Simulation summary

compound; symmetry; system; functional; remark; ΔE_sub [eV]
wurtzite-derived zinc silicon nitride; -; niobium dopant on a silicon site, 1 in 8; BEEF-vdW; doubtful: it includes the strain energy of another functional's geometry; 2.66
L12 Pt₃Cr; -; zirconium dopant on a chromium site, 1 in 8; MACE-MPA-0 (machine-learned potential); -; -2.66
cubic inverse perovskite Ca₃GeO; -; selenium dopant on an oxygen site, 1 in 8; SCAN; doubtful: it includes the strain energy of another functional's geometry; 5.45
hexagonal dilithium peroxide; #194; potassium dopant on a lithium site (site 2 of 2), 1 in 16; PBEsol+D3; -; 3.79
Cr₂WNb; #123; molybdenum dopant on a tungsten site, 1 in 8; SG4; doubtful: it includes the strain energy of another functional's geometry; 0.08
Ga₂In₅P₂As₅; #8; germanium dopant on a phosphorus site (next to 1 Ga and 3 In), 1 in 6; PBEsol; -; 1.37
Sn₂Ti₂TaSe₁₀; #156; phosphorus dopant on a selenium site (site 9 of 10), 1 in 30; TM; doubtful: it includes the strain energy of another functional's geometry; 1.54
C15 NbCr2; Fd-3m; Pb substituting for Cr, 1 in 16; r²SCAN; -; 1.52
GaNi₄Sc₂Ge₃; #115; zinc dopant on a germanium site (4-fold site), 1 in 12; r²SCAN; -; 0.60
anti-ThCr2Si2-type BiLa₂O₂; -; strontium dopant on a bismuth site, 1 in 5; AM05; doubtful: it includes the strain energy of another functional's geometry; 1.36
Zr₄ScN₄; #87; phosphorus dopant on a nitrogen site, 1 in 16; r²SCAN; -; 2.60
CoMnGe; #194; molybdenum dopant on a cobalt site, 1 in 12; PBEsol; -; 1.41
BaSbGaS4; P21/m; Cd substituting for Ga, 1 in 4; PBEsol+D3(BJ); doubtful: it includes the strain energy of another functional's geometry; 1.98
Cd5Zn3S8; P3m1; Ag substituting for Cd (site 2 of 5), 1 in 15; optB88-vdW; doubtful: it includes the strain energy of another functional's geometry; 1.91
Al₇Ni; #225; silicon dopant on an aluminum site (next to 12 Al), 1 in 28; r2SCAN+SOC; -; 0.30
Ru₂Ca₂O₇; #74; cobalt dopant on a ruthenium site (site 1 of 2), 1 in 8; BEEF-vdW; doubtful: it includes the strain energy of another functional's geometry; 1.36
W₃V₂N₅; #187; niobium dopant on a vanadium site, 1 in 8; r2SCAN+D3(BJ); doubtful: the cells may differ in a second way, such as a distortion that only some of them made, so their differences needn't come from the stated change; 0.21
Ga₂In₂P₃As; #8; cadmium dopant on an indium site (next to 4 P), 1 in 8; PBEsol; -; 0.78
α-Cr₂Ti; -; tin dopant on a titanium site, 1 in 8; BLYP; -; 1.19
C14 Co₂Nb; #194; tantalum dopant on a niobium site, 1 in 12; BEEF-vdW; doubtful: it includes the strain energy of another functional's geometry; -0.16
barium silicide; #212; niobium dopant on a silicon site, 1 in 16; LDA; doubtful: it includes the strain energy of another functional's geometry; 2.54
Pb₆MgS₇; #2; phosphorus dopant on a sulfur site (site 4 of 4), 1 in 14; r2SCAN+rVV10+SOC; doubtful: it includes the strain energy of another functional's geometry; 2.21
ilmenite-type ZnGeO3; R-3; Nb substituting for Zn, 1 in 8; vdW-DF2; doubtful: it includes the strain energy of another functional's geometry; 0.35
Rb7Au5O2; Immm; N substituting for O, 1 in 4; MS-PBEl; doubtful: it includes the strain energy of another functional's geometry; 3.95
Pb₆S₅Se; #164; iodine dopant on a sulfur site (site 2 of 3), 1 in 15; AM05; doubtful: it includes the strain energy of another functional's geometry; 0.69
γ-trititanium pentaoxide; -; silicon dopant on an oxygen site (site 1 of 3), 1 in 20; r²SCAN; -; 8.58
PdCa₃Ba; #107; nickel dopant on a palladium site, 1 in 5; r²SCAN; -; 1.51
InPdSr; #62; platinum dopant on a palladium site, 1 in 8; r2SCAN+SOC; doubtful: it includes the strain energy of another functional's geometry; -0.40
A15 AuV₃; -; aluminum dopant on a vanadium site, 1 in 24; r²SCAN; -; -0.68
Ni₄PtHf; #216; gold dopant on a platinum site, 1 in 4; AM05; doubtful: it includes the strain energy of another functional's geometry; 0.37
Sr3ScCrO6; R-3c; Cl substituting for O, 1 in 24; r2SCAN+rVV10; "not the ground state; doubtful: it includes the strain energy of another functional's geometry"; 4.22
Ga₃InPSb₃; #1; arsenic dopant on an antimony site (next to 3 Ga and 1 In), 1 in 12; PBEsol; -; -0.42